First-principles data

crystal & symmetry & functional & result \\
\hline
BiLa$_{2}$Te$_{3}$ & P-4m2, #115 & r2SCAN+rVV10 & lowest plasma frequency of any direction 0.49 eV; highest plasma frequency of any direction 5.76 eV; plasma frequency along a 5.76 eV; plasma frequency along b 5.76 eV; plasma frequency along c 0.49 eV; root-mean-square Fermi velocity 12.91 10⁵ m/s \\
Mn2FeAg2 & P4/nmm & r²SCAN & lowest plasma frequency of any direction 1.45 eV; highest plasma frequency of any direction 4.45 eV; plasma frequency along a 4.45 eV; plasma frequency along b 4.45 eV; plasma frequency along c 1.45 eV; root-mean-square Fermi velocity 4.20 10⁵ m/s \\
AsInPd$_{5}$ & P4/mmm, #123 & r²SCAN & lowest plasma frequency of any direction 3.08 eV; highest plasma frequency of any direction 3.65 eV; root-mean-square Fermi velocity 6.64 10⁵ m/s; resistivity times mean free path 32.4 10⁻¹⁶ Ω m²; resistivity times mean free path, along the best axis 25.1 10⁻¹⁶ Ω m²; resistivity times mean free path, along the worst axis 38.0 10⁻¹⁶ Ω m² \\
Th3Ge2 & P4/mbm & r²SCAN & lowest plasma frequency of any direction 2.81 eV; highest plasma frequency of any direction 3.18 eV; plasma frequency along a 3.18 eV; plasma frequency along b 3.18 eV; plasma frequency along c 2.81 eV; root-mean-square Fermi velocity 3.40 10⁵ m/s \\